r2SCAN+rVV10 with HSE06 band edges gives a RhSi (100) [P213]/MgF2 (100) [P42/mnm] Schottky contact (remark: this method failed a lab check: a barrier's change between two metals on one substrate) an electron barrier of 2.57 eV and a hole barrier of 7.06 eV.
r2SCAN+rVV10 with HSE06 band edges predicts that I4/mcm CuAl2(211) on P63/mmc InGaO3(0001) (remark: this method failed a lab check: a barrier's change between two metals on one substrate) has an electron barrier of -0.336 eV and a hole barrier of 3.63 eV.
r2SCAN+rVV10 with HSE06 band edges predicts that a Cu3Ge (001) [Pmmn]/HfSe2 (0001) [P-3m1] Schottky contact, lattice match 2 (remark: this method failed a lab check: a barrier's change between two metals on one substrate) has an electron barrier of 0.211 eV and a hole barrier of 0.788 eV.
r2SCAN with HSE06 band edges gives a Pb/AlGaAs2 (001) stack (remark: this method failed a lab check: a barrier's change between two contacts on one III–V crystal; this method failed a lab check: a barrier's change between two nitrides or other such compounds on Si or Ge) an electron barrier of 1.31 eV and a hole barrier of 0.432 eV.
r2SCAN+rVV10 with HSE06 band edges predicts that a HfRu (110) [Pm-3m]/BaTiO3 (110) [P4mm] Schottky contact (remark: this method failed a lab check: a barrier's change between two metals on one substrate) has an electron barrier of 0.0155 eV and a hole barrier of 3.27 eV.
r2SCAN+rVV10 with HSE06 band edges predicts that Au (111) in contact with Sr-ended SrHfO3 (101) (orthorhombic perovskite type) has an electron barrier of 3.53 eV.
r2SCAN+rVV10 with HSE06 band edges predicts that a Pd7Se4 (100) [P21212]/Cu2WS4 (001) [I-42m] Schottky contact (remark: this method failed a lab check: a barrier's change between two metals on one substrate) has an electron barrier of 0.714 eV and a hole barrier of 1.59 eV.
r2SCAN+rVV10 with HSE06 band edges gives a Ni (111) [Fm-3m]/CdSe (10-10) [P63mc] Schottky contact (remark: this method failed a lab check: a barrier's change between two metals on one substrate) an electron barrier of 0.0300 eV and a hole barrier of 1.43 eV.
r2SCAN+rVV10 with HSE06 band edges gives a ScGe (001) [Cmcm]/AlSb (110) [F-43m] Schottky contact, lattice match 2 (remark: this method failed a lab check: a barrier's change between two metals on one substrate) an electron barrier of 0.873 eV and a hole barrier of 0.681 eV.
r2SCAN+rVV10 with HSE06 band edges predicts that a Nb3Pt (100) [Pm-3n]/Sb2Se3 (100) [Pnma] Schottky contact (remark: this method failed a lab check: a barrier's change between two metals on one substrate) has an electron barrier of 0.341 eV and a hole barrier of 1.00 eV.
r2SCAN+rVV10 with HSE06 band edges predicts that TiN (001) in contact with Sc2Si2O7 (110) (thortveitite type) has an electron barrier of 1.40 eV.
r2SCAN+rVV10 with HSE06 band edges predicts that P6/mmm VB2(10-11) on Pnma GeSe(100) (remark: this method failed a lab check: a barrier's change between two metals on one substrate) has an electron barrier of 0.192 eV and a hole barrier of 1.14 eV.
r2SCAN with HSE06 band edges predicts that a PtSi/Si (110) stack, with In segregated at the interface (remark: this method failed a lab check: a barrier's change on adding atoms) has an electron barrier of 0.654 eV and a hole barrier of 0.465 eV.
r2SCAN+rVV10 with HSE06 band edges predicts that a Mo (110) [Im-3m]/SrO (100) [Fm-3m] Schottky contact, lattice match 2 (remark: this method failed a lab check: a barrier's change between two metals on one substrate) has an electron barrier of 1.40 eV and a hole barrier of 3.37 eV.
r2SCAN+rVV10 with HSE06 band edges predicts that an Au (111) [Fm-3m]/GaSe (0001) [P63/mmc] Schottky contact (remark: this method failed a lab check: a barrier's change between two metals on one substrate) has an electron barrier of 0.777 eV and a hole barrier of 1.02 eV. As measured, Au on GaSe has a Schottky barrier for holes of 0.52 eV (single crystal, p-type, Au-GaSe-Al thin-flake structure, thermionic current vs temperature).
r2SCAN+rVV10 with HSE06 band edges predicts that Fm-3m Au(100) on Pn-3m Ag2O(100) (remark: this method failed a lab check: a barrier's change between two metals on one substrate) has an electron barrier of 0.0598 eV and a hole barrier of 0.971 eV.
r2SCAN+rVV10 with HSE06 band edges gives a TaN (100) [Fm-3m]/Si (100) [Fd-3m] Schottky contact (remark: this method failed a lab check: a barrier's change between two metals on one substrate) an electron barrier of 0.692 eV and a hole barrier of 0.424 eV.
r2SCAN+rVV10 with HSE06 band edges gives P-62m TaN(10-11) on I4/mmm BaO2(001) (remark: this method failed a lab check: a barrier's change between two metals on one substrate) an electron barrier of 2.83 eV and a hole barrier of 1.03 eV.
r2SCAN+rVV10 with HSE06 band edges predicts that a Cr2AlC (0001) [P63/mmc]/CaAgP (10-10) [P-62m] Schottky contact (remark: this method failed a lab check: a barrier's change between two metals on one substrate) has an electron barrier of -0.0365 eV and a hole barrier of 0.178 eV.
r2SCAN+rVV10 with HSE06 band edges gives Fm-3m Ag(111) on P212121 As2O5(101) (remark: this method failed a lab check: a barrier's change between two metals on one substrate) an electron barrier of 0.380 eV and a hole barrier of 3.41 eV.
r2SCAN+rVV10 with HSE06 band edges predicts that R3m NiS(10-11) on P42/m La2Pd2O5(110) (remark: this method failed a lab check: a barrier's change between two metals on one substrate) has an electron barrier of 1.38 eV and a hole barrier of 1.48 eV.
r2SCAN+rVV10 with HSE06 band edges gives Fm-3m TiN(100) on I4/mcm TlSe(211) (remark: this method failed a lab check: a barrier's change between two metals on one substrate) an electron barrier of 0.0522 eV and a hole barrier of 0.470 eV.
r2SCAN+rVV10 with HSE06 band edges gives a CoGa (110) [Pm-3m]/GaN (110) [F-43m] Schottky contact (remark: this method failed a lab check: a barrier's change between two metals on one substrate) an electron barrier of 1.17 eV and a hole barrier of 1.83 eV.
r2SCAN+rVV10 with HSE06 band edges gives Bi (0001)/monolayer GaS (remark: this method failed a lab check: a barrier's change between two contacts, against spectra) an electron barrier of 0.422 eV and a hole barrier of 2.85 eV.
r2SCAN+rVV10 with HSE06 band edges gives Pm-3m SrHg(100) on R-3m CuCrO2(1-102) (remark: this method failed a lab check: a barrier's change between two metals on one substrate) an electron barrier of 1.51 eV and a hole barrier of 1.75 eV.
r2SCAN with HSE06 band edges gives a Li/InAlAs2 (001) stack (remark: this method failed a lab check: a barrier's change between two contacts on one III–V crystal; this method failed a lab check: a barrier's change between two nitrides or other such compounds on Si or Ge) an electron barrier of -0.140 eV and a hole barrier of 1.50 eV.
r2SCAN with hybrid band edges gives amorphous Al0.6Si0.4O1.7 on GaN (remark: a learned potential made the glass; this method failed a lab check: barrier for electrons) an electron barrier of 3.38 eV.
r2SCAN+rVV10 with HSE06 band edges predicts that an Al (100) [Fm-3m]/ZnSiN2 (010) [Pna21] Schottky contact (remark: this method failed a lab check: a barrier's change between two metals on one substrate) has an electron barrier of 1.81 eV and a hole barrier of 3.07 eV.
r2SCAN+rVV10 with HSE06 band edges predicts that a Ni3Sn4 (20-1) [C2/m]/BaSi2O5 (100) [Pnma] Schottky contact (remark: this method failed a lab check: a barrier's change between two metals on one substrate) has an electron barrier of 2.86 eV and a hole barrier of 3.82 eV.
r2SCAN+rVV10 with HSE06 band edges predicts that monolayer ZrS3 on In(101) (remark: this method failed a lab check: a barrier's change between two contacts, against spectra) has an electron barrier of 0.0492 eV and a hole barrier of 1.97 eV.
r2SCAN+rVV10 with HSE06 band edges gives a LaS (100) [Fm-3m]/Ba3Nb2O8 (01-12) [R-3m] Schottky contact (remark: this method failed a lab check: a barrier's change between two metals on one substrate) an electron barrier of 0.625 eV and a hole barrier of 5.56 eV.
r2SCAN+rVV10 with HSE06 band edges gives a VRh3 (111) [Pm-3m]/SrSb2O6 (11-20) [P-31m] Schottky contact (remark: this method failed a lab check: a barrier's change between two metals on one substrate) an electron barrier of 1.07 eV and a hole barrier of 3.79 eV.